First-principles data

Within LDA (VWN), Y2ScAu in Imm2 is found to have a near-Fermi-level density of states (DOS, window half-width ≈ 0.2 eV) of 1.076 states/eV per atom and an average v$_{F}$ of 2.529 10⁵ m/s. A (010) slab of Y$_{3}$Au$_{2}$Zn$_{3}$ (ca. 10 Å thick, in the ordered crystal's own setting) was studied in r²SCAN, where its near-Fermi-level density of states (DOS, window half-width ≈ 0.2 eV) equals 0.776 states/eV per atom. RuIr$_{2}$Co(110) in P4/mmm, tetragonal (5.7-Å-thick slab) was studied in optPBE-vdW, where its near-Fermi-level density of states (DOS, window half-width ≈ 0.2 eV) equals 1.490 states/eV per atom and its largest atomic spin magnetic moment equals 1.276 μB. Within PBEsol, Pt$_{4}$Pd$_{3}$Sb in I4/mmm, tetragonal is found to have a near-Fermi-level density of states (DOS, window half-width ≈ 0.2 eV) of 1.042 states/eV per atom, a modulus of rigidity (Hill average) of 51.65 GPa, an E$_{Hill}$ of 143.9 GPa, a C$_{11}$ of 269.5 GPa, a C$_{12}$ of 204.0 GPa and a C$_{13}$ of 204.5 GPa. NiAgCu$_{2}$(100) in I4/mmm, tetragonal (5.6-Å-thick slab) was studied in r2SCAN+rVV10 (remark: doubtful), where its near-Fermi-level density of states (DOS, window half-width ≈ 0.2 eV) equals 0.510 states/eV per atom. The (10-10) surface of La3CoAl3Si2 in P-62m (6.1 Å film) was studied in r²SCAN, where its near-Fermi-level density of states (DOS, window half-width ≈ 0.2 eV) equals 0.747 states/eV per atom. A (110) slab of Rh$_{4}$Pt$_{5}$ (~12 Å slab cut parallel to the {100} planes of the cubic parent structure) was studied in PBEsol, where its near-Fermi-level density of states (DOS, window half-width ≈ 0.2 eV) equals 1.878 states/eV per atom. YTi2Rh2 in I4/mmm was studied in HSE06, where its near-Fermi-level density of states (DOS, window half-width ≈ 0.2 eV) equals 0.809 states/eV per atom. Within PBEsol, Sr$_{2}$Pd$_{2}$Bi$_{3}$ in C2/m, monoclinic is found to have a near-Fermi-level density of states (DOS, window half-width ≈ 0.2 eV) of 0.514 states/eV per atom, a modulus of rigidity (Hill average) of 18.28 GPa, an E$_{Hill}$ of 49.37 GPa, a polycrystalline Poisson's ratio ν (Hill average) of 0.351, a polycrystalline P-wave velocity of 2.975 km s⁻¹ and a speed of sound (shear waves, polycrystal) of 1.427 km s⁻¹. Rh$_{5}$Pt$_{4}$ in I4/mmm, tetragonal was studied in r2SCAN+SOC, where its near-Fermi-level density of states (DOS, window half-width ≈ 0.2 eV) equals 1.596 states/eV per atom. Within PBEsol, a (110) slab of Ti$_{3}$TaNb (ca. 10 Å thick, in the ordered crystal's own setting) is found to have a near-Fermi-level density of states (DOS, window half-width ≈ 0.2 eV) of 1.619 states/eV per atom. Mg$_{5}$Rh$_{4}$Ga$_{2}$(001) in P$\bar{1}$, triclinic (14.9-Å-thick slab) was studied in HSE06, where its near-Fermi-level density of states (DOS, window half-width ≈ 0.2 eV) equals 0.287 states/eV per atom. Within rMS-RPBEl, Pt$_{2}$Cu(001) in Cmcm, orthorhombic (7.7-Å-thick slab) is found to have a near-Fermi-level density of states (DOS, window half-width ≈ 0.2 eV) of 1.023 states/eV per atom. Within PBEsol, Sc$_{2}$HfRu$_{3}$(101) in P4/mmm, tetragonal (9.1-Å-thick slab) is found to have a near-Fermi-level density of states (DOS, window half-width ≈ 0.2 eV) of 0.817 states/eV per atom. Within r2SCAN+SOC, SrAg$_{4}$(100) in I4/mmm, tetragonal (4.3-Å-thick slab) (remark: doubtful) is found to have a near-Fermi-level density of states (DOS, window half-width ≈ 0.2 eV) of 0.159 states/eV per atom. YNi$_{2}$Cu$_{4}$(101) in I4/mmm, tetragonal (11.3-Å-thick slab) was studied in LDA, where its near-Fermi-level density of states (DOS, window half-width ≈ 0.2 eV) equals 0.582 states/eV per atom. Within MS1, the (10-10) surface of Y3PtZn3Si2 in P-62m (17.6 Å film) is found to have a near-Fermi-level density of states (DOS, window half-width ≈ 0.2 eV) of 0.390 states/eV per atom. Ca$_{2}$IrZn$_{6}$(10$\bar{1}$0) in P$\bar{3}$m1, trigonal (9.6-Å-thick slab) was studied in r²SCAN (remark: doubtful), where its near-Fermi-level density of states (DOS, window half-width ≈ 0.2 eV) equals 0.412 states/eV per atom. The (100) surface of MgLaRhSi2 in I-4m2 (6.2 Å film) was studied in vdW-DF-cx, where its near-Fermi-level density of states (DOS, window half-width ≈ 0.2 eV) equals 0.601 states/eV per atom. Within r²SCAN, Sc$_{2}$SnN(11$\bar{2}$0) in R$\bar{3}$m, rhombohedral (6.5-Å-thick slab) is found to have a near-Fermi-level density of states (DOS, window half-width ≈ 0.2 eV) of 0.596 states/eV per atom. Within HSE06, Ir$_{2}$MnTe$_{6}$ in C2/m, monoclinic is found to have a near-Fermi-level density of states (DOS, window half-width ≈ 0.2 eV) of 0.339 states/eV per atom, a degree of spin polarisation around E$_{F}$ of 17.43 % and a largest atomic spin magnetic moment of 4.160 μB. Within r²SCAN, La$_{2}$AsSe in P4/mmm, tetragonal is found to have a near-Fermi-level density of states (DOS, window half-width ≈ 0.2 eV) of 0.382 states/eV per atom and an average v$_{F}$ of 6.660 10⁵ m/s. La$_{5}$NS$_{4}$(110) in I4/mmm, tetragonal (5.7-Å-thick slab) was studied in r²SCAN, where its near-Fermi-level density of states (DOS, window half-width ≈ 0.2 eV) equals 0.433 states/eV per atom. A (111) film of TaH2 (about 10 Å thick, with O for the outermost H) was studied in MS-B86bl, where its near-Fermi-level density of states (DOS, window half-width ≈ 0.2 eV) equals 0.423 states/eV per atom. MoRu$_{3}$Al$_{2}$(110) in P4/mmm, tetragonal (4.2-Å-thick slab) was studied in LDA, where its near-Fermi-level density of states (DOS, window half-width ≈ 0.2 eV) equals 1.197 states/eV per atom. Within LDA, ZrAu$_{2}$(100) in I4/mmm, tetragonal (5.3-Å-thick slab) (remark: doubtful) is found to have a near-Fermi-level density of states (DOS, window half-width ≈ 0.2 eV) of 0.802 states/eV per atom. A (001) slab of ZrIn$_{2}$ (approximately 14 Å thick, with Al on the outermost In sites) was studied in HISS, where its near-Fermi-level density of states (DOS, window half-width ≈ 0.2 eV) equals 0.285 states/eV per atom. Within BEEF-vdW, the (101) surface of MoPt in P4/mmm (6.8 Å film) is found to have a near-Fermi-level density of states (DOS, window half-width ≈ 0.2 eV) of 1.266 states/eV per atom. Ti$_{3}$Nb$_{3}$GeSi$_{2}$(10$\bar{1}$0) in P$\bar{6}$2m, hexagonal (17.7-Å-thick slab) was studied in r2SCAN+D3(BJ), where its near-Fermi-level density of states (DOS, window half-width ≈ 0.2 eV) equals 0.626 states/eV per atom. Within HSE06, LaYP2 in R-3m is found to have a near-Fermi-level density of states (DOS, window half-width ≈ 0.2 eV) of 0.034 states/eV per atom. The (010) surface of TiMoAl2 in Imm2 (12.6 Å film) was studied in LDA, where its near-Fermi-level density of states (DOS, window half-width ≈ 0.2 eV) equals 0.705 states/eV per atom. Within SG4, Sn2GeSi in Ama2 is found to have a near-Fermi-level density of states (DOS, window half-width ≈ 0.2 eV) of 0.104 states/eV per atom.